Calculated properties

## Al(CH3)2Cp adsorbed on Al-terminated Ni2Al3(10-11)
rev-vdW-DF2 results
remark: this method missed its lab check on binding energies; an adsorbate's ring lies on the surface, and has nearly left its metal
adsorption free energy in the harmonic approximation at 200 °C and 10 Pa: -0.36 eV
adsorption free energy in the harmonic approximation at 300 °C and 10 Pa: -0.03 eV
adsorption free energy in the harmonic approximation at 400 °C and 10 Pa: 0.30 eV

## α-Al₂O₃ (R3̄c, rhombohedral), (C_Al–La_Al) defect complex, charge -1, C1 symmetry, local vibrational mode: the highest of 2
r2SCAN meta-GGA results
fractional contribution of the defect's carbon atom to the kinetic energy of the mode: 0.56
mode kinetic energy fraction on O at 1.35 Å from the defect's C: 0.22
mode kinetic energy fraction on O at 1.36 Å from the defect's C: 0.18
angle between the c axis and the displacement of the defect C atom: 55 deg

## a bilayer of SnSSe (Se-Sn-S from the bottom) on HfSe2 in AbC BaC stacking, sites lettered from the bottom, anions in capitals, strained to a common lattice
rev-vdW-DF2 results
remark: not checked against measurements
electrostatic potential difference (vacuum above minus vacuum below): -404.6 mV
in-plane rigid-layer mode frequency: 11.6 cm^-1
layer-breathing phonon frequency with the layers treated as rigid: 28.3 cm^-1

## bare (111)-oriented platinum surface, surface Pt atom (bonded to H and 9 Pt; level with the adsorbate-free surface's top heavy atom; one of 3 alike) beside the adsorbed product of the step Et* → CH2=CH2* + H* (earlier: Et is adsorbed alone), θ = 0.94 nm⁻²
r²SCAN+rVV10 results
remark: the program warned about the relaxation's electronic state; the product may have lower forms
bond distance R(Pt–H): 1.85 angstrom
d_min(Pt–Pt): 2.74 angstrom
largest bonded Pt–Pt distance: 2.85 angstrom